DFT results

DFT-LDA run on rhombohedral thallium chromium fluoride (TlCrF₆) (R3̄, No. 148), +1.5% biaxial strain in the (0001) plane, other dimensions held finished: calculated band gap = 0.20 eV
HSE06 hybrid DFT run on trigonal TiHf₄Se₈Te₂ (P3m1, No. 156) finished: calculated band gap = 0.00 eV
DD-PBE0 run on orthorhombic NaHCl₂ (Pnnm, No. 58), +4.5% uniaxial strain along [010] finished: calculated band gap = 8.76 eV
HSE06 hybrid DFT run on trigonal vanadium sulfide (VS₂) (P3̄m1, No. 164) finished: calculated band gap = 0.00 eV